Calculated properties

formula	symmetry	method	result
LiLa2TaO6	P21/c	PBE0	net spin moment 0.00 Bohr magnetons per atom
Ni₂GaS₃	Cc	PBEsol	shear modulus 20 GPa; Young modulus 57 GPa
V₂InC	P6₃/mmc	r2SCAN	r2SCAN square-wire resistivity ρ (w = 8 nm, T = 300 K, any SOC correction included) 36.0 μΩ cm; r2SCAN Drude scattering time τ of electrons at room temperature, including any SOC correction 13.5 fs; electrical resistivity due to phonon scattering at 77 K in the Ziman approximation, using r2SCAN with any correction for spin-orbit interaction 2.24 μΩ cm; plasma energy ħω_p calculated with r2SCAN, including any SOC shift 3.68 eV; (1/ρ)(dρ/dT) of the phonon-limited resistivity at room temperature in r2SCAN with any SOC correction 0.427 % per K; resistivity anisotropy ρ_max/ρ_min 1.52
TaO(AsO₄)	Pnma	HSE06	enthalpy of formation -2.13 eV/atom
Ir₂ZrSi(101) slab	Pnma	r2SCAN	surface energy 2.19 J/m2
Ba₃ZnO₄	R3̄c	TASK	calculated electronic band gap 3.48 eV
Ca3(BO3)2	R-3c	Boltzmann equation in r²SCAN	relative coherence contribution to the lattice thermal conductivity at room temperature (BTE, r2SCAN) 37.88 %; κph anisotropy ratio (max/min, 300 K, r2SCAN-BTE) 1.07; lowest principal lattice thermal conductivity at room temperature from the phonon Boltzmann equation with r2SCAN force constants 1.98 W/(m K); mean relative phonon linewidth at room temperature (r2SCAN) 4.0 %; lattice thermal conductivity (κxx + κyy + κzz)/3 at room temperature (r2SCAN, BTE) 2.07 W/(m K)
Cd₃ZnO₄	Pmn2₁	r2SCAN	bulk modulus B 116 GPa